Calculated properties

Calculations on the Ti3NbC2N2(11-20) surface (R3m, No. 160) (4.6 Å thin film) with DFT-PBEsol yield a density of states N(E) averaged over approximately EF ± 0.2 eV of 0.491 states/eV per atom.
Calculations on the (11-20) surface of Y3C (R-3m) (8.9 Å film) with optB88-vdW yield a density of states N(E) averaged over approximately EF ± 0.2 eV of 1.131 states/eV per atom.
Calculations on V3Cr (Immm, No. 71) with DFT (r2SCAN) yield a density of states N(E) averaged over approximately EF ± 0.2 eV of 1.175 states/eV per atom and a ⟨vF⟩ of 3.375 10⁵ m/s.
Calculations on SrCuGaSi2 (I-4m2, No. 119) with mBEEF yield a density of states N(E) averaged over approximately EF ± 0.2 eV of 0.175 states/eV per atom.